Computed values

zinc blende Ge₀.₅Si₀.₅, chromium-on-silicon substitution, neutral defect with 2 unpaired electrons, host modeled as ordered by HSE06 (remark: from a small supercell, whose images affect the defect strongly) -> separation between the chromium atom and each of its 4 nearest germanium atoms 2.47 angstrom, Cr–Ge bond-stretching stiffness for each of the 4 Ge atoms closest to Cr 6.4 eV/Å²
a (100) superlattice of rutile TiO2 and GeO2, 3 and 1 cation planes in turn, stress-free, space group P2/m, the ideal rutile cell's axes by PBEsol on r2SCAN+rVV10 geometries (remark: not checked against measurements) -> mean Born dynamical charge of titanium in the a direction 5.43 e, mean Born effective charge Z*_bb of Ti 5.67 e, mean cc component of the Born effective charge tensor of Ti 7.66 e, mean Born dynamical charge of germanium in the a direction 5.82 e, mean Born effective charge Z*_bb of Ge 5.20 e, mean cc component of the Born effective charge tensor of Ge 4.46 e
W(110) (clean surface), reaction Mo(NtBu)2(NMe2)2 → Mo(NtBu)2(NMe2)* + NMe2* (Mo(NtBu)2(NMe2)2 = bis(tert-butylimido)bis(dimethylamido)molybdenum) at a full inhibitor layer of acetic acid (bound by AcOH → C2H3O2* + ½ H2; 7.4 per nm²), less one molecule per cell,, simulation cell cross-section 1.48 nm² by r2SCAN+rVV10 (remark: not checked against measurements; from a constrained structure, not a true saddle; the inhibitors move aside, over an unknown barrier) -> apparent barrier (transition state vs. separated reactants) 3.90 eV, energy barrier with respect to the adsorbed state 4.51 eV, ΔE_TS, inhibited minus uninhibited surface, each at its best site 9.34 eV
reaction of liquid water with Ge(GeH₃)₂(SiH₃)-H (a cluster model of SiGe) that breaks the Ge-H bond, in neat water with 3 additional explicit waters, direct route without adduct formation by r2SCAN-D4/SMD//B3LYP-D4 (remark: this method missed its lab check; the change with temperature is unreliable; ωB97M-V's barriers for Ge and SiGe are far above those from measured etch rates) -> log10(k_Eyring/s⁻¹) per bond at 80 °C in pure water -14.6, log10(k_Eyring/s⁻¹) per bond at 160 °C in pure water -11.1
F-adsorbed InP(110) (θ = 4.1 F/nm², initially adsorbate-free surface), removal of one surface atom as InF3(g), 1.47 nm^2 surface supercell by rev-vdW-DF2//r2SCAN+rVV10 (remark: not checked against measurements; a rebuilt layer, which a real surface needn't reach; an upper bound) -> lowest removal energy found among the sites, with any ligands supplied by the surface 4.07 eV
gas-phase fragmentation of AsH₃⁺ to H⁺ and neutral AsH₂ by ωB97M-V//ωB97X-D3(BJ) (remark: not checked against measurements) -> energy of dissociation at 0 K 6.84 eV
corundum (Al₂O₃), carbon in an interstitial position, net magnetization 0 μB (q = +4), 1 μB (q = +3), metastable geometry for q = +4 by DD-r2SCAN + one-dimensional multiphonon theory with HSE06 coupling (remark: the same atoms are lower as another defect; an unsure charge correction; the repulsion is overstated; such values missed their lab check badly, and real capture can be far faster) -> direct multiphonon hole capture cross-section at 300 K, charge state +3 1.9e-23 cm²
the gas-phase ion-pair formation e⁻ + RuF(NH2) → Ru(NH2)⁺ + F⁻ + e⁻ by PBE0-D3(BJ)//ωB97X-D3(BJ) (remark: not checked against measurements) -> 0 K thermochemical threshold energy 8.97 eV
ZnO, nitrogen-on-oxygen substitution, charge 0, spin 1/2, about Cs symmetry, nucleus: Zn with 3 O at 1.96 to 1.98 Å and 1 N at 2.01 Å, 2.01 Å from the atom with the most spin by HSE06 (remark: its structure isn't quite that of the measured centre; the isotropic part lacks core polarization) -> isotropic part of the zinc-67 hyperfine coupling -0.19 MHz, ⁶⁷Zn anisotropic hyperfine constant b (A∥ = a + 2b) 6.99 MHz
wet-etch step in which H₃PO₄ in water breaks the Y-O bond of the Y₂O₃ cluster model YCl₂(H₂O)-OY(OH)₂(H₂O), 3 additional explicit waters, etchant concentration 1 mol/L, via initial coordination of the entering group to the metal by PBE0-D3(BJ)/SMD//B3LYP-D4 (remark: this method missed its lab check; includes the metal's uptake of water; the metal may hold too few waters; forms with a further bridge, which can be much lower, were left out) -> Gibbs free energy of the product complex relative to the separated reactants at 25 °C -132.5 kJ mol⁻¹
amorphous Si₃N₄ with NH₂ and NH surface densities of 4.3 and 4.3 nm⁻², etch step (*N)SiF3 + HF(g) + H2O(g) → *NH + H2O(g) + SiF4(g) (HF breaking the last Si-N back bond, with H2O as the proton's relay; once the site has reacted with 2 HF; the site also has a dative bond to *NH2), initial d(Si–F) = 1.61, 1.61 and 1.63 Å, d(Si–N) = 1.72 and 2.15 Å at the reacting Si, 1.72 Å bond cleaved, 1.16 nm² supercell by RPBE//r2SCAN+rVV10 (remark: not checked against measurements; one patch of a glass that a learned potential made; one site of one small amorphous model; the surface is metastable, as it has a lower form) -> ΔE_ads of the co-adsorbed reactant pair (negative if favorable) -0.54 eV
reaction CoH* + H* → Co* + H₂* on Al/Co-terminated CoAl(110) by harmonic transition-state theory on r2SCAN+rVV10//rev-vdW-DF2 (remark: the same calculation in rev-vdW-DF2 missed its lab check on barriers; the energy of spin polarization is rev-vdW-DF2's; the program warned about an electronic state; may be too high, as its change with spin is borrowed; probably too high; only an estimate, as no saddle converged; the slab's lower magnetic state isn't used) -> log10 of the forward rate constant in s⁻¹ at 200 °C, per site at unit coverages 1.4, log10 of the forward rate constant in s⁻¹ at 300 °C, per site at unit coverages 4.1, log10 of the forward rate constant in s⁻¹ at 400 °C, per site at unit coverages 6.0, log10(k_rev/s⁻¹) at 300 °C, per site at unit coverages 12.8
Ru(0001) (clean surface), reaction [C5HF6O2]* + Hf(NMe2)4 → NMe2* + [C5HF6O2]Hf(NMe2)3* (Hf(NMe2)4 = tetrakis(dimethylamido)hafnium) at a full inhibitor layer of hexafluoroacetylacetone (enol) (bound by Hhfac → C5HO2F6* + ½ H2; 2.5 per nm²), cell footprint 1.57 nm², gas pressure set to 10 Pa by transition-state theory on rev-vdW-DF2//r2SCAN+rVV10 (remark: not checked against measurements; from a constrained structure, not a true saddle; with estimated vibrations) -> base-10 logarithm of the unimolecular rate constant from the adsorbed state in s⁻¹ at 250 °C -20.1
amorphous mixed oxide of indium, gallium and zinc in the atomic proportions 4:1:1, In atom (with a share of the trapped electrons; neighbours O at 2.07, 2.10 and 2.19 Å; nearest metal In at 2.98 Å; 1.69 Å from the defect) at an O vacancy (charge 0; the missing O was bonded to 4 In; nearest metals In at 1.7 Å, In at 1.9 Å, In at 2.4 Å, In at 2.7 Å and In at 3.5 Å) by r2SCAN (remark: such values missed their lab check, which had only other elements; a learned potential made the glass; the sign means little, as η is near 1) -> indium-115 quadrupolar coupling C_Q -226 MHz, asymmetry η_Q of the quadrupole coupling tensor 0.83
Mo3Si [Pm-3n], interstitial F by r2SCAN -> relaxation volume V_rel calculated with a supercell of 216 lattice sites 12.4 Å^3, nearest defect atom–Si distance 1.76 angstrom, Bader charge of the F defect atom -0.95 e
α-Ga₂O₃ [R-3c, no. 167], magnesium-on-gallium substitution by DD-RSH-CAM (remark: a charge may not be stable; the host's gap may be too wide; this method missed its lab check) -> charge-state transition level (0/-) referenced to the VBM 1.76 eV, charge-state transition level (0/-) under the CBM 4.15 eV [lab value: Ga2O3 (β, C2/m): defect level above the valence band 1.05 eV (for Mg, acceptor, peak specific to Mg doping, approximate, PICTS)]
CH₂C* → CHC* + H* on the Al-terminated Al₃Ti(110) surface by optB88-vdW//rev-vdW-DF2 (remark: the same calculation in rev-vdW-DF2 missed its lab check) -> activation energy from the adsorbed reactant 1.23 eV
OH-terminated amorphous HfO₂ (6.7 OH nm⁻²), reaction Hf(NEtMe)4 → HfC12H32N4(H)* (in which the surface's O-H bond parts, with what it took from the surface in brackets; Hf(NEtMe)4 = tetrakis(ethylmethylamido)hafnium) at a full inhibitor layer of aniline (bound by aniline + OH* → C6H6N* + H2O; 4.2 per nm²), less one molecule per cell,, cell footprint 1.19 nm², gas pressure set to 10 Pa by transition-state theory on HSE06-D3(BJ)//r2SCAN+rVV10 (remark: not checked against measurements; crowded by its periodic images; one patch of a glass that a learned potential made; with estimated vibrations) -> Arrhenius activation energy of the surface reaction starting from the adsorbed state at 250 °C 0.24 eV, base-10 logarithm of the unimolecular rate constant from the adsorbed state in s⁻¹ at 250 °C 8.7, log10(forward TOF / s⁻¹) at 250 °C, without the back reaction 1.2
amorphous mixed oxide of indium, gallium and zinc in the atomic proportions 3:1:2, In atom (bonded to 6 O at 2.13 to 2.38 Å), defect-free quenched configuration #3 by LAK on r2SCAN geometries (remark: such values missed their lab check, which had only other elements; a learned potential made the glass) -> indium-115 quadrupolar coupling C_Q -96 MHz
bare Rh(111), surface Rh atom (bonded to 9 Rh, and to 2 Si of the adsorbate; 0.2 Å above the adsorbate-free surface's top heavy atom) beside reacted Si2Cl6 (split into 2 × Cl2Si (on Rh) and 2 × Cl (on Rh)), coverage 1.01 per nm² by r2SCAN ΔSCF on r2SCAN+rVV10 geometries (remark: its lab check passed, but had no case like this; other products may be lower) -> Fermi-referenced Rh 3d5/2 XPS binding energy calibrated to a single measured peak 307.42 eV, ΔE_B(Rh 3d5/2) relative to the substrate line 0.20 eV, Rh 3d5/2 core-level shift excluding final-state screening, relative to the same line of the substrate -0.23 eV, final-state component of the Rh 3d5/2 CLS (referenced to the substrate line) 0.43 eV
a-SiO₂ with 4.1 Si-CH₃ groups/nm², etch step (*O)3Si(CH3) + HF(g) + HF(g) → (*O)2SiF(CH3) + *OH + HF(g) (HF breaking the Si-O back bond, with a second HF as the proton's relay), initial d(Si-O) = 1.62, 1.64, 1.67 Å and d(Si-C) = 1.85 Å at the reacting Si, 1.62 Å bond broken, cell area 1.45 nm² by r2SCAN+rVV10 (remark: may include the release of crowding strain; one patch of a glass that a learned potential made; one site of one small amorphous model) -> calculated band gap E_g of the thin slab after reaction (surface states included, any gas-phase product removed) 5.72 eV
amorphous mixed oxide of indium, gallium and zinc in the atomic proportions 2:1:1, Zn atom (bonded to 4 O; 3.98 Å from the defect) at an O vacancy (charge 0; the missing O was bonded to 4 In; nearest metals In at 1.7 Å, In at 1.9 Å, In at 2.4 Å, In at 2.7 Å and In at 3.6 Å) by r2SCAN (remark: not checked against measurements; a learned potential made the glass; with the core hole its sign may differ) -> initial-state Zn 1s core-level binding energy shift relative to the Zn average in the defect-free film -0.45 eV, change in the atom's initial-state Zn 1s binding energy on introducing the defect 0.04 eV
Si-Ge bond breaking by H2O in the water-solvated SiH₂(GeH₃)-GeH₃ cluster model of SiGe, model with 3 extra explicit waters, reacting associatively in pure water by ωB97M-V/SMD//B3LYP-D4 (remark: this method missed its lab check) -> electronic energy of the exit-channel complex relative to the separated-reactant asymptote -69.8 kJ mol⁻¹
Si–O bond cleavage in Si(OSiH₃)₂(OH)-OSiH₃ (a cluster model of SiO₂) by NH₂O⁻ in aqueous solution, 3 extra explicit H2O, [etchant] = 1 M, associative pathway by r2SCAN-D4/SMD//B3LYP-D4 (remark: this method missed its lab check; the change with temperature is unreliable; B3LYP-D4 and ωB97M-V disagree, so the saddle may be misplaced; a lower path may exist) -> common logarithm of the transition-state theory (TST) rate per bond per second in 1 molar etchant at 80 °C 2.9
clean MgO(100), reaction Mg(acnac)* + Hacnac(g) → Mg(acnac)2* + H* (on O) (acnac = 4-iminopent-2-en-2-olate) at a top Mg atom (originally bonded to 5 O), 1.41 nm^2 surface supercell by rev-vdW-DF2//r2SCAN+rVV10 (remark: not checked against measurements) -> energy of reaction for ligand uptake -1.05 eV
the gas-phase dissociation Ta(GeH3)Cl4⁺ (rearranged) → Ta(GeH3)Cl3 + Cl⁺ by ωB97M-V//ωB97X-D3(BJ) (remark: not checked against measurements) -> energy of dissociation at 0 K 8.79 eV
the gas-phase dissociation BMe2(PH3)⁺ → BMe(PH3)⁺ (rearranged) + CH3 by ωB97M-V//ωB97X-D3(BJ) (remark: not checked against measurements; a structure keeps a stray imaginary mode) -> energy of dissociation at 0 K 4.17 eV
4H-SiC [P63mc], Pd migration by the interstitial mechanism, path: the lowest for long-range travel within one plane, charge 0 by HSE06 (remark: a rival form or path lies close; not checked against measurements) -> migration volume (positive if pressure raises the barrier) 2.8 Å^3, strain derivative of the migration barrier for biaxial strain in the (001) plane (tensile positive) -33 meV/%, minimum strain derivative of the migration barrier over orientations, uniaxial stress along [100] (tensile strain positive) -124 meV/%, (∂E_m/∂ε)_max over orientations, uniaxial stress along [100], tension positive 140 meV/%
amorphous mixed oxide of indium, gallium and zinc in the atomic proportions 1:3:2, O atom (neighbours Ga at 1.85 Å (which has 4 O), Zn at 1.99 Å (4 O), In at 2.10 Å (5 O); 2.66 Å from the defect) at an O vacancy (charge 0; the missing O was bonded to 1 In, 1 Ga and 2 Zn; nearest metals Ga at 1.5 Å, Zn at 1.5 Å, Zn at 2.3 Å, In at 2.7 Å and Ga at 3.4 Å) by r2SCAN (remark: not checked against measurements; a learned potential made the glass; with the core hole its sign may differ) -> initial-state O 1s core-level binding energy shift relative to the O average in the defect-free film -0.02 eV, change in the atom's initial-state O 1s binding energy on introducing the defect 0.42 eV
InGaZnO₄ with an amorphous structure, In atom (neighbours O at 2.13, 2.19, 2.20, 2.20 and 2.27 Å; H at 1.94 Å; nearest metal Zn at 3.15 Å; 1.94 Å from the defect) at an O vacancy holding two H (charge +2; as one H on metal and a hydroxyl; the missing O was bonded to 3 In and 1 Ga; nearest metals In at 2.1 Å, In at 2.2 Å, Ga at 2.3 Å, In at 2.4 Å and Ga at 3.4 Å) by r2SCAN ΔSCF (remark: not checked against measurements; a learned potential made the glass; without the cell's charged background, about 0.2 eV higher per unit of positive charge) -> In 3d core-level shift (CLS) from the mean In binding energy in the pristine film 0.10 eV
Al/Ta co-substituted rutile TiO₂ (1 Al and 1 Ta per 8 f.u., each replacing one Ti), single-domain epitaxial (001) film at 0 K, biaxial strain of 0%, fixed cell, most stable of the arrangements tested, Cm phase, ideal rutile frame with a ≤ b by r2SCAN+rVV10 with PBEsol's Born charges and ε∞ (remark: this method missed its lab check; the cell is polar, so this may be a frozen ferroelectric's response; undoped rutile TiO2 comes out much too soft) -> average static dielectric constant 107, static relative permittivity along the film normal 91.4, static dielectric constant along a 114, static dielectric constant along b 114, static relative permittivity along the c axis 91.4
indium gallium oxide (amorphous, 1 In per 5 Ga), O atom (bonded to 2 In and 1 Ga; 2.81 Å from the defect) at an O vacancy holding one H (charge -1; as H on metal; the missing O was bonded to 1 In and 3 Ga; nearest metals Ga at 1.5 Å, Ga at 2.1 Å, Ga at 2.1 Å, In at 2.3 Å and In at 3.5 Å) by LAK on r2SCAN geometries (remark: such values missed their lab check; a learned potential made the glass; metals trap two of the electrons, and in HSE06 such forms are almost never as stable as charge +1) -> ¹⁷O quadrupole coupling C_Q (eQV_zz/h) 4.39 MHz